Q: What does PET-OMat-S (machine-learned potential) give for B5PAs2Sb2 (Imm2)?
A: The shear modulus (Hill average) is 98.86 GPa, the Young's modulus (Hill average) is 231.3 GPa, the Poisson's ratio (Hill average) is 0.170, the Vickers hardness (empirical estimate) is 14.93 GPa, the longitudinal speed of sound in a polycrystal is 6.893 km/s and the transverse speed of sound in a polycrystal is 4.348 km/s.

Task: estimate the DFT-r2SCAN result for Cd4MgZnSe5Te (Cm).
Answer: volume 28.4 Å³/atom

Task: estimate the DFT-r2SCAN result for ScPt2Ag (I4/mmm).
Answer: formation energy -0.86 eV/atom

Q: What does rMS-RPBEl give for SrLiBi (P-6m2)?
A: The calculated band gap is 0.27 eV.

Q: What does MACE-MPA-0 (machine-learned potential) give for NbAu2 (I4/mmm)?
A: The formation energy is -0.06 eV/atom.

Q: What does DFT-r2SCAN give for CdI2-type vanadium(IV) telluride (shear strain of +2.25% between the [1-100] and [11-20] directions)?
A: The density of states within about 0.2 eV of the Fermi level is 0.510 states/eV per atom, the mean Fermi velocity is 3.161 10⁵ m/s, the spin polarisation near the Fermi level is 59.95 % and the largest spin moment on one atom is 1.637 μB.

Q: What does DFT-HSE06 give for CdCuOS (P4/nmm) (remark: doubtful: it relaxed to a cell whose proportions differ from the given one's by over 8%)?
A: The density of states within about 0.2 eV of the Fermi level is 0.155 states/eV per atom.

Q: What does PET-OMat-S (machine-learned potential) give for B20 NiSi (P213) (+2.4% uniaxial strain along [111])?
A: The energy relative to the unstrained cell is 2.655 meV/atom and the uniaxial stress, positive in tension is 3.087 GPa.

Task: estimate the CHGNet 0.3.0 (machine-learned potential) result for ZrVSi2O7 (C2).
Answer: lowest optical phonon at the zone centre (negative if imaginary) 105.4 cm⁻¹

Task: estimate the DFT-r2SCAN result for Rb5CuSbAs (R3m).
Answer: calculated smallest direct gap 1.213 eV

Task: estimate the r²SCANh result for ordered Sn2.5Ge0.5C2 (I-4).
Answer: calculated smallest direct gap 1.018 eV

Q: What does DFT (LDA) give for HfNb2N3 (P-6m2)?
A: The formation energy is -1.76 eV/atom.

Task: estimate the HISS result for RaBaSe2 (R-3m).
Answer: calculated smallest direct gap 3.371 eV

Task: estimate the PET-OMAD-S (machine-learned potential) result for CrB-type niobium monoboride (Cmcm) (shear strain of +4.5% between the [001] and [010] directions).
Answer: energy relative to the unstrained cell 11.15 meV/atom and shear stress 7.074 GPa

Q: What does MACE-MPA-0 (machine-learned potential) give for InGaBP3 (P3m1) (+1% biaxial strain in the (0001) plane)?
A: The volume is 19.7 Å³/atom.

Task: estimate the r²SCAN+D3(BJ) result for ordered Cs0.5K0.5HO (P1).
Answer: mean electronic relative permittivity 2.530 and long-wavelength refractive index (mean over directions) 1.590

Task: estimate the LAK result for LiAgAlGaS4 (I-4).
Answer: hole mass (harmonic mean over directions) 1.358 m_e and energy of mixing from LiAgAl2S4 and LiAgGa2S4 in the I-42m structure 0.460 meV/atom

Task: estimate the DFT-r2SCAN result for Cu2Sb-type MnGeAl (P4/nmm).
Answer: lowest optical phonon at the zone centre (negative if imaginary) -72.65 cm⁻¹

Task: estimate the DFT-r2SCAN result for Ta2MoIr (P4/mmm) (at the lattice parameters of Ta2MoCo).
Answer: mean distance to the nearest neighbour 2.708 Å and mean distance from the Ir site to its 8 nearest neighbours 2.727 Å

Task: estimate the DFT (LDA) result for MoPd (Pmma).
Answer: density of states within about 0.2 eV of the Fermi level 0.790 states/eV per atom and mean Fermi velocity 3.857 10⁵ m/s

Q: What does PET-OMAD-S (machine-learned potential) give for BaRu2P2 (I4/mmm)?
A: The volume is 19.3 Å³/atom.

Task: estimate the DFT-r2SCAN result for Ti3NiCu8 (P-3m1).
Answer: calculated band gap 0.00 eV

Q: What does DFT-r2SCAN give for GaAl3P2Sb2 (P-4m2) (+1% uniaxial strain along [001])?
A: The mean transverse strain is -0.311 %.

Q: What does LAK give for IrIn2 (P4/mmm)?
A: The volume is 21.6 Å³/atom.

Task: estimate the DFT-PBEsol result for RbAuC2 (P4/mmm) ([001] axis strained uniaxially by -3%).
Answer: volume 25.0 Å³/atom

Task: estimate the r²SCAN+SOC result for TaRu3 (P63/mmc).
Answer: density of states within about 0.2 eV of the Fermi level 1.128 states/eV per atom

Q: What does DFT-r2SCAN give for AgZn3 (I4/mmm) (on the lattice of PdZn3) (remark: doubtful)?
A: The mean Fermi velocity is 12.18 10⁵ m/s.

Task: estimate the DFT-PBEsol result for GeSi7 (P-4m2) (+3% biaxial strain in the (001) plane).
Answer: energy relative to the unstrained cell 17.39 meV/atom and mean in-plane stress, positive in tension 4.297 GPa

Q: What does HSEsol give for La3Y2Si2O12 (C2/m) (remark: doubtful: the cell and its end members may not have kept one structure)?
A: The energy of mixing from Y5Si2O12 and La5Si2O12 in the C2/m structure is -0.881 meV/atom.

Task: estimate the PET-OMat-S (machine-learned potential) result for Mg6Al2N (Fm-3m).
Answer: bulk modulus 55 GPa

Q: What does DFT-HSE06 give for ZnCrF6 (R-3) (+1.2% uniaxial strain along [0001])?
A: The calculated band gap is 3.16 eV.

Task: estimate the HSE06+BSE result for MgInBr2Cl (P4/mmm) ([110] axis strained uniaxially by +3%).
Answer: refractive index at 589 nm with excitons 2.422